Calculated properties

* zinc-blende AlP (space group F-43m), interstitial H, charge -1: r²SCAN distance from H to P (the 2nd to 5th nearest P) 2.81 Å, stretching force constant between H and P (the 2nd to 5th nearest P) 1.3 eV/Å², distance from H to P (the 6th nearest P) 2.95 Å, stretching force constant between H and P (the 6th nearest P) 0.7 eV/Å²